Relaxed structures from a DFT study of N2H4 adsorbed on Ru(0001) precovered with 5.9 C2H5 per nm²

They can include metastable forms and reference structures, such as a clean host or a free molecule. Learned potentials proposed many of the starting structures, and made any amorphous part.

A slab (C12H34N2Ru64), relaxed in rev-vdW-DF2 with the first 32 atoms held:
112
Lattice="10.8425 0 0 -5.4212 9.3898 0 0 0 25" pbc="T T F"
Ru 0 1.565 6
Ru 2.711 1.565 6
Ru 5.421 1.565 6
Ru 8.132 1.565 6
Ru -1.355 3.912 6
Ru 1.355 3.912 6
Ru 4.066 3.912 6
Ru 6.777 3.912 6
Ru -2.711 6.26 6
Ru 0 6.26 6
Ru 2.711 6.26 6
Ru 5.421 6.26 6
Ru -4.066 8.607 6
Ru -1.355 8.607 6
Ru 1.355 8.607 6
Ru 4.066 8.607 6
Ru 1.355 0.783 8.138
Ru 4.066 0.783 8.138
Ru 6.777 0.783 8.138
Ru 9.487 0.783 8.138
Ru 0 3.13 8.138
Ru 2.711 3.13 8.138
Ru 5.421 3.13 8.138
Ru 8.132 3.13 8.138
Ru -1.355 5.477 8.138
Ru 1.355 5.477 8.138
Ru 4.066 5.477 8.138
Ru 6.777 5.477 8.138
Ru -2.711 7.825 8.138
Ru 0 7.825 8.138
Ru 2.711 7.825 8.138
Ru 5.421 7.825 8.138
Ru -1.356 3.917 10.222
Ru 0.016 1.555 10.278
Ru 2.741 1.569 10.291
Ru 5.422 1.569 10.261
Ru 8.134 1.556 10.272
Ru 1.363 3.925 10.257
Ru 4.079 3.895 10.263
Ru 6.774 3.907 10.272
Ru 0.002 6.246 10.26
Ru -2.708 6.25 10.259
Ru 2.715 6.277 10.264
Ru 5.431 6.292 10.263
Ru -4.073 8.619 10.283
Ru -1.352 8.628 10.264
Ru 1.371 8.598 10.286
Ru 4.072 8.602 10.274
Ru 1.377 0.805 12.331
Ru 6.749 0.761 12.342
Ru -0.025 3.149 12.292
Ru 8.132 3.138 12.312
Ru 2.687 3.183 12.347
Ru -1.371 5.543 12.323
Ru 1.363 5.501 12.336
Ru 4.084 5.503 12.287
Ru 6.763 5.464 12.316
Ru -2.719 7.807 12.303
Ru -0.019 7.801 12.301
Ru 4.05 0.797 12.397
Ru 9.526 0.884 12.367
Ru 5.422 3.213 12.359
Ru 2.67 7.911 12.399
Ru 5.427 7.867 12.42
H -0.541 3.299 14.044
C -1.269 2.363 14.065
C 5.53 4.492 14.103
C -1.435 6.7 14.107
H 8.565 2.936 14.191
H 6.376 5.288 14.169
H -2.309 7.432 14.219
H 6.857 0.388 14.252
H 4.62 5.165 14.274
H -0.539 7.384 14.258
C 2.201 8.902 14.283
H 8.558 0.022 14.53
C 3.45 0.934 14.481
N 2.278 3.771 14.505
N 1.759 5.132 14.453
H 2.345 0.755 14.562
H 3.585 2.013 14.599
H 2.54 5.775 14.638
C 5.272 7.912 14.598
H 1.499 3.142 14.737
H 4.446 7.204 14.789
H 4.862 8.906 14.802
H 2.994 3.688 15.242
H 1.038 5.283 15.171
H 6.684 3.156 15.383
C 5.737 3.716 15.417
H -0.723 5.071 15.407
H -2.462 5.239 15.36
C -1.529 5.82 15.365
H 0.895 7.522 15.439
C -0.982 1.89 15.505
H 6.819 6.657 15.535
C 1.816 8.112 15.541
H -3.65 8.388 15.537
H 0.001 1.394 15.561
H 4.948 2.969 15.587
C 6.376 7.658 15.616
C 4.16 0.283 15.666
H 5.226 0.553 15.668
H -1.325 8.58 15.686
H 2.644 7.437 15.816
H 9.109 1.175 15.869
H -0.981 2.739 16.214
H 5.766 4.391 16.294
H -1.498 6.41 16.301
H 1.67 8.78 16.41
H 3.731 0.64 16.623
H 5.974 7.742 16.646

A slab (C12H34N2Ru64), relaxed in rev-vdW-DF2 with the first 32 atoms held:
112
Lattice="10.8425 0 0 -5.4212 9.3898 0 0 0 25" pbc="T T F"
Ru 0 1.565 6
Ru 2.711 1.565 6
Ru 5.421 1.565 6
Ru 8.132 1.565 6
Ru -1.355 3.912 6
Ru 1.355 3.912 6
Ru 4.066 3.912 6
Ru 6.777 3.912 6
Ru -2.711 6.26 6
Ru 0 6.26 6
Ru 2.711 6.26 6
Ru 5.421 6.26 6
Ru -4.066 8.607 6
Ru -1.355 8.607 6
Ru 1.355 8.607 6
Ru 4.066 8.607 6
Ru 1.355 0.783 8.138
Ru 4.066 0.783 8.138
Ru 6.777 0.783 8.138
Ru 9.487 0.783 8.138
Ru 0 3.13 8.138
Ru 2.711 3.13 8.138
Ru 5.421 3.13 8.138
Ru 8.132 3.13 8.138
Ru -1.355 5.477 8.138
Ru 1.355 5.477 8.138
Ru 4.066 5.477 8.138
Ru 6.777 5.477 8.138
Ru -2.711 7.825 8.138
Ru 0 7.825 8.138
Ru 2.711 7.825 8.138
Ru 5.421 7.825 8.138
Ru -0.011 1.551 10.245
Ru 5.426 6.273 10.243
Ru -1.343 8.621 10.246
Ru 2.735 1.557 10.271
Ru 5.415 1.582 10.272
Ru 8.147 1.555 10.265
Ru -1.353 3.925 10.284
Ru 1.356 3.909 10.252
Ru 4.077 3.905 10.256
Ru 6.768 3.913 10.279
Ru -2.692 6.249 10.277
Ru 0.006 6.249 10.289
Ru 2.72 6.257 10.268
Ru -4.066 8.613 10.267
Ru 1.376 8.582 10.282
Ru 4.065 8.605 10.255
Ru 6.781 0.748 12.291
Ru 1.343 0.778 12.323
Ru -0.004 3.107 12.286
Ru 2.74 3.129 12.322
Ru 8.104 3.15 12.323
Ru 4.107 5.511 12.315
Ru 6.773 5.508 12.314
Ru -2.69 7.844 12.306
Ru -0.014 7.831 12.308
Ru 5.421 7.795 12.341
Ru 4.082 0.729 12.374
Ru 9.56 0.801 12.37
Ru 5.472 3.101 12.388
Ru 1.399 5.439 12.352
Ru -1.359 5.456 12.407
Ru 2.7 7.862 12.397
C -0.163 1.568 14.09
H 0.106 2.711 14.079
C 5.474 6.527 14.055
C -1.393 8.805 14.08
H 0.882 1.075 14.226
H 4.565 5.807 14.189
H 6.369 5.798 14.166
H -2.299 8.079 14.16
H -0.508 8.078 14.203
H 6.954 0.015 14.342
C 6.455 2.828 14.312
H 7.518 3.247 14.322
N 2.522 3.602 14.424
N 1.778 4.87 14.442
C 2.319 8.605 14.407
H 6.604 1.755 14.524
C -1.227 5.359 14.606
H 3.233 9.152 14.659
H 3.45 3.747 14.839
H -0.88 4.33 14.814
H -0.388 6.048 14.793
H 2.334 5.577 14.936
H 2.019 2.9 14.984
H 0.891 4.742 14.957
C 3.981 0.128 15.441
C 5.512 7.317 15.372
H -4.481 8.015 15.376
H 3.116 0.809 15.491
C -0.775 1.513 15.507
H 9.057 1.95 15.509
H 5.488 4.451 15.482
H -2.709 6.701 15.504
H 0.972 7.221 15.487
H 4.597 7.908 15.478
H 4.894 0.72 15.597
C 5.758 3.389 15.563
H 7.677 4.994 15.553
C -2.316 5.682 15.621
C 1.913 7.775 15.628
H 4.842 2.811 15.762
H 9.995 0.484 15.878
H 2.702 7.055 15.914
H -0.165 2.076 16.241
H 5.606 6.66 16.259
H -1.524 8.801 16.28
H 6.386 3.283 16.468
H 1.773 8.419 16.517
H -1.925 5.607 16.655

A slab (C12H34N2Ru64), relaxed in rev-vdW-DF2 with the first 32 atoms held:
112
Lattice="10.8425 0 0 -5.4212 9.3898 0 0 0 25" pbc="T T F"
Ru 0 1.565 6
Ru 2.711 1.565 6
Ru 5.421 1.565 6
Ru 8.132 1.565 6
Ru -1.355 3.912 6
Ru 1.355 3.912 6
Ru 4.066 3.912 6
Ru 6.777 3.912 6
Ru -2.711 6.26 6
Ru 0 6.26 6
Ru 2.711 6.26 6
Ru 5.421 6.26 6
Ru -4.066 8.607 6
Ru -1.355 8.607 6
Ru 1.355 8.607 6
Ru 4.066 8.607 6
Ru 1.355 0.783 8.138
Ru 4.066 0.783 8.138
Ru 6.777 0.783 8.138
Ru 9.487 0.783 8.138
Ru 0 3.13 8.138
Ru 2.711 3.13 8.138
Ru 5.421 3.13 8.138
Ru 8.132 3.13 8.138
Ru -1.355 5.477 8.138
Ru 1.355 5.477 8.138
Ru 4.066 5.477 8.138
Ru 6.777 5.477 8.138
Ru -2.711 7.825 8.138
Ru 0 7.825 8.138
Ru 2.711 7.825 8.138
Ru 5.421 7.825 8.138
Ru 8.129 1.568 10.244
Ru 6.783 3.9 10.236
Ru 0.033 1.545 10.262
Ru 2.696 1.568 10.279
Ru 5.452 1.56 10.26
Ru -1.36 3.915 10.262
Ru 1.379 3.905 10.287
Ru 4.055 3.895 10.263
Ru -2.719 6.239 10.25
Ru 0.013 6.251 10.296
Ru 2.697 6.271 10.284
Ru 5.433 6.251 10.251
Ru -4.048 8.614 10.287
Ru -1.355 8.588 10.261
Ru 1.371 8.604 10.257
Ru 4.053 8.608 10.277
Ru 4.084 0.77 12.284
Ru 9.454 0.801 12.302
Ru -0.001 3.111 12.304
Ru 5.442 3.136 12.317
Ru -1.383 5.473 12.33
Ru 4.079 5.459 12.272
Ru 6.826 5.472 12.334
Ru -2.719 7.773 12.32
Ru 0.038 7.826 12.328
Ru 5.412 7.837 12.307
Ru 6.718 0.733 12.376
Ru 1.374 0.752 12.419
Ru 2.801 3.132 12.4
Ru 8.192 3.091 12.361
Ru 1.361 5.467 12.388
Ru 2.799 7.814 12.407
C 5.509 0.151 14.059
H 4.385 0.478 14.114
H 9.406 1.328 14.142
C 9.346 2.484 14.051
H -0.361 2.786 14.109
C -2.958 6.091 14.097
H 5.122 3.227 14.175
C 3.988 3.521 14.212
H -2.729 7.207 14.241
C 3.991 7.47 14.217
H 5.113 7.777 14.185
H -0.027 8.396 14.21
H -1.927 5.611 14.252
H 4.085 4.616 14.397
H 4.091 6.386 14.445
C 1.226 0.745 14.605
N 1.389 5.355 14.606
H 0.156 0.62 14.819
H 1.458 1.8 14.815
H 1.471 4.347 14.762
H 2.276 5.795 14.873
H -0.088 6.649 14.924
H 6.821 4.624 15.314
C 7.075 5.691 15.345
C 6.035 0.658 15.408
H 6.001 1.754 15.434
N 0.296 5.839 15.425
H 6.131 6.252 15.39
H -2.381 9.106 15.371
C 8.917 2.891 15.47
C 3.536 8.124 15.53
H 3.555 9.22 15.468
H 7.073 0.359 15.565
H 3.567 1.834 15.559
H 7.853 2.697 15.641
C 3.587 2.927 15.574
H -1.724 3.958 15.629
H -3.898 8.236 15.633
C -3.452 9.239 15.593
H 2.505 7.83 15.783
H 2.584 3.254 15.89
H -1.346 2.333 16.231
H 5.431 0.281 16.256
H -3.209 5.888 16.279
H 0.672 6.173 16.322
H 4.289 3.246 16.368
H 4.187 7.829 16.375
H 1.901 0.264 16.618

A slab (C12H34N2Ru64), relaxed in rev-vdW-DF2 with the first 32 atoms held:
112
Lattice="10.8425 0 0 -5.4212 9.3898 0 0 0 25" pbc="T T F"
Ru 0 1.565 6
Ru 2.711 1.565 6
Ru 5.421 1.565 6
Ru 8.132 1.565 6
Ru -1.355 3.912 6
Ru 1.355 3.912 6
Ru 4.066 3.912 6
Ru 6.777 3.912 6
Ru -2.711 6.26 6
Ru 0 6.26 6
Ru 2.711 6.26 6
Ru 5.421 6.26 6
Ru -4.066 8.607 6
Ru -1.355 8.607 6
Ru 1.355 8.607 6
Ru 4.066 8.607 6
Ru 1.355 0.783 8.138
Ru 4.066 0.783 8.138
Ru 6.777 0.783 8.138
Ru 9.487 0.783 8.138
Ru 0 3.13 8.138
Ru 2.711 3.13 8.138
Ru 5.421 3.13 8.138
Ru 8.132 3.13 8.138
Ru -1.355 5.477 8.138
Ru 1.355 5.477 8.138
Ru 4.066 5.477 8.138
Ru 6.777 5.477 8.138
Ru -2.711 7.825 8.138
Ru 0 7.825 8.138
Ru 2.711 7.825 8.138
Ru 5.421 7.825 8.138
Ru 2.72 1.541 10.243
Ru 1.343 3.914 10.239
Ru 5.43 6.278 10.242
Ru -4.059 8.615 10.249
Ru 5.44 1.547 10.273
Ru 0.017 1.563 10.265
Ru 8.129 1.568 10.302
Ru -1.349 3.911 10.292
Ru 4.067 3.921 10.252
Ru 6.789 3.908 10.288
Ru 0.014 6.247 10.273
Ru 2.707 6.238 10.269
Ru -2.709 6.264 10.263
Ru -1.362 8.61 10.257
Ru 1.361 8.627 10.28
Ru 4.071 8.615 10.275
Ru 9.537 0.8 12.341
Ru 2.691 3.122 12.285
Ru 5.412 3.109 12.306
Ru 0.015 3.167 12.313
Ru -1.347 5.491 12.316
Ru 4.094 5.491 12.31
Ru 6.775 5.509 12.315
Ru -0.02 7.844 12.288
Ru 2.711 7.785 12.314
Ru 1.297 0.787 12.376
Ru 6.815 0.752 12.423
Ru 4.026 0.872 12.371
Ru 8.13 3.153 12.391
Ru 1.352 5.535 12.368
Ru -2.655 7.839 12.379
Ru 5.432 7.759 12.351
C 5.412 6.411 14.048
C 3.88 2.212 14.072
H 3.026 3.027 14.102
H 4.531 5.63 14.124
H 9.972 0.617 14.236
H 4.8 2.905 14.189
H 6.337 5.71 14.158
C 1.583 6.595 14.211
H 2.438 7.368 14.212
C 0.241 0.94 14.254
H 0.092 3.16 14.476
H -1.121 5.771 14.489
H 0.701 7.214 14.482
C -2.071 7.766 14.466
C 6.72 0.566 14.599
N 8.195 3.284 14.614
H -1.219 8.441 14.636
H 0.461 9.253 14.729
H 0.65 0.101 14.841
H 6.301 1.55 14.837
H 8.415 2.309 14.843
H -1.828 3.858 14.826
H 6.26 3.665 14.907
H -2.925 8.263 14.954
C 0.329 2.234 15.062
C -1.79 6.422 15.122
H 2.765 5.058 15.25
H -2.703 5.854 15.338
H 1.341 2.401 15.445
C 1.882 5.693 15.419
H 2.81 0.95 15.491
C 3.698 1.593 15.469
N 7.121 3.771 15.457
C 5.346 7.021 15.457
H 1.03 5.025 15.614
H 4.476 7.684 15.557
H 2.678 8.568 15.609
C 7.743 0.212 15.682
H 8.657 0.83 15.701
H 4.557 0.973 15.748
H 6.248 7.61 15.67
H -0.354 2.237 15.935
H -1.227 6.533 16.072
H 3.582 2.374 16.244
H 5.276 6.238 16.234
H 7.043 3.157 16.276
H 2.055 6.289 16.336
H 7.285 0.312 16.687
